Calculated properties

MnBiSbTe4 (R3m), sheet, 1 layer
functional: r2SCAN
magnetic moment: 0.71 μB/atom

orthorhombic SnHfS4 (#74), (110)-oriented surface, 5.1-Å-thick slab
functional: rev-vdW-DF2
electron affinity: 5.07 eV

anatase-type zirconium(IV) oxide, Y_Zr defect, 1 out of 10
functional: PBEsol
lattice constant a: 4.030 Å
lattice constant c: 10.70 Å
mean distance from the doped site to its 6 nearest neighbours: 2.223 Å
change in volume per atom: 2.039 %

monoclinic zinc tin trioxide (#12)
functional: MACE-MPA-0 (machine-learned potential)
lowest optical phonon at the zone centre (negative if imaginary): 71.81 cm⁻¹

orthorhombic iron monoboride (#62)
functional: PBE
magnetic moment: 0.56 μB/atom
measured: saturation moment per atom = 0.56 μB (extrapolated to 0 K)

monoclinic hafnium(IV) oxide (#14), (001)-oriented surface, 5.2-Å-thick slab
functional: r2SCAN
remark: doubtful: it includes the strain energy of another functional's geometry
surface energy: 1.50 J/m2

rhombohedral AlGaO3 (#148), Si_Al defect, 1 out of 8
functional: PBE
lattice constant a: 4.948 Å
lattice constant c: 13.51 Å
mean distance from the doped site to its 6 nearest neighbours: 1.834 Å
change in volume per atom: 1.167 %

monoclinic HfGeSiN4 (#9)
functional: PET-OMAD-S (machine-learned potential)
shear modulus (Hill average): 77.85 GPa
Young's modulus (Hill average): 203.8 GPa
highest zone-centre vibration of the computed cell: 882.4 cm⁻¹
Poisson's ratio (Hill average): 0.309
longitudinal speed of sound in a polycrystal: 6.355 km/s
transverse speed of sound in a polycrystal: 3.340 km/s

monoclinic GaInPAs (#8), (010)-oriented surface, 10.3-Å-thick slab
functional: PBE
electron affinity: 4.04 eV

β-Ge3N4 (P63/m)
functional: PBE
remark: doubtful: it includes the strain energy of another functional's geometry
formation energy: 0.03 eV/atom
measured: Ge3N4 (phase not stated): formation enthalpy = -15.1 kcal/mol (298 K)

trigonal SnSi5C6 (#156), N_C defect (site 1 of 6), dopant: N, 16.7%
functional: r2SCAN+D3(BJ)
calculated widest gap near the Fermi level: 0.902 eV
calculated gap between filled and empty levels: 0.000 eV

trigonal AlCo2Si2 (#164), Ga_Al defect, 1 out of 6
functional: PW91
remark: doubtful: it includes the strain energy of another functional's geometry
substitution energy: 0.72 eV